First-principles data

When LaPd3Sb2 (space group C2/m) is calculated with r2SCAN meta-GGA, the D_calc is 9.10 g cm⁻³, the signed distance to the hull of all other phases (positive above) is -18 meV/atom, the energy of cohesion is 4.42 eV per atom and the total density of states (TDOS) at E_F is 0.39 per eV per atom.
We ran r2SCAN meta-GGA on FeSi-type PtGa and found that its D_calc is 14.76 g cm⁻³, its signed distance to the hull of all other phases (positive above) is 36 meV/atom, its energy of cohesion is 4.92 eV per atom and its total density of states (TDOS) at E_F is 0.21 per eV per atom.
When Fe4CoSiB2 (space group I4/mcm) is calculated with r2SCAN meta-GGA, the D_calc is 7.11 g cm⁻³, the signed distance to the hull of all other phases (positive above) is 82 meV/atom, the energy of cohesion is 5.28 eV per atom and the total density of states (TDOS) at E_F is 0.73 per eV per atom.
When NaBeSb (space group P63/mmc) is calculated with r2SCAN meta-GGA, the D_calc is 3.68 g cm⁻³, the signed distance to the hull of all other phases (positive above) is 3 meV/atom and the energy of cohesion is 2.78 eV per atom. Measurements on it find a density of 3.71 g/cm³ (Ni2In type, directly measured density).
We ran r2SCAN meta-GGA on ordered In0.5Al0.5N (space group Pna21) and found that its D_calc is 5.54 g cm⁻³, its signed distance to the hull of all other phases (positive above) is 14 meV/atom and its energy of cohesion is 4.74 eV per atom.
We ran r²SCAN+rVV10 on TmAl3(BO3)4 (space group R32) and found that its D_calc is 4.55 g cm⁻³ and its signed distance to the hull of all other phases (positive above) is -11 meV/atom.
When TmCo2Ge2 (space group I4/mmm) is calculated with r2SCAN meta-GGA, the D_calc is 9.38 g cm⁻³, the signed distance to the hull of all other phases (positive above) is -55 meV/atom and the total density of states (TDOS) at E_F is 0.34 per eV per atom.
When TaBeGa (space group Imma) is calculated with r2SCAN meta-GGA, the D_calc is 10.89 g cm⁻³, the signed distance to the hull of all other phases (positive above) is 7 meV/atom, the energy of cohesion is 5.21 eV per atom and the total density of states (TDOS) at E_F is 0.05 per eV per atom.